Simulation summary

At the r2SCAN meta-GGA level, a (211)-oriented CaNiGe3 surface (Pm-3n) (spin polarization neglected) shows an E_surf of 0.72 J m⁻². At the r2SCAN meta-GGA level, the (001) surface of GaO (Pbca) shows an E_surf of 1.21 J m⁻². According to r2SCAN meta-GGA, a (213)-oriented NbV3Re4 surface (I4/mmm) has an E_surf of 3.62 J m⁻². At the r2SCAN meta-GGA level, the (110) surface of NaLaMgTeO6 (Pc) shows an E_surf of 1.31 J m⁻². According to r2SCAN meta-GGA, a (11-20)-oriented δ-Pd2Al3 surface has an E_surf of 1.51 J m⁻². According to r2SCAN meta-GGA, a (310)-oriented xenotime yttrium orthophosphate surface has an E_surf of 0.94 J m⁻². According to r2SCAN+rVV10, a (010)-oriented ordered Hg0.25Zn0.75Se0.75S0.25 surface (Cm) has an E_surf of 0.84 J m⁻². At the r2SCAN meta-GGA level, a (010)-oriented Sc5Os4Ga surface (Cmmm) shows an E_surf of 1.70 J m⁻². At the r2SCAN meta-GGA level, a (10-10)-oriented TiMoN2 surface (P63/mmc) shows an E_surf of 1.64 J m⁻². According to r2SCAN meta-GGA, the (0001) surface of NiPt (P63/mmc) has an E_surf of 1.68 J m⁻². At the r2SCAN meta-GGA level, the (312) surface of Y2BiO2 (Cmce) (remark: perhaps lowered by a distortion) shows an E_surf of 0.86 J m⁻². According to r2SCAN meta-GGA, a (112)-oriented CaTb2S4 surface (I-42d) has an E_surf of 0.75 J m⁻².